- magnesium chromium sulfide (Mg16Cr3S19) (R-3m): HSE06 theoretical direct gap Eg^dir 1.28 eV